formula, space group, system, theory, density of states within about 0.4 eV of the Fermi level [states/eV per atom], spin polarisation near the Fermi level [%], net spin moment of the cell [μB], largest spin moment on one atom [μB]
Fe5Co3B8, "Cm, No. 8", "Mn substituting for Fe (site 2 of 4), 1 of 10 replaced", PBEsol, 0.729, -53.76, 11.31, 1.600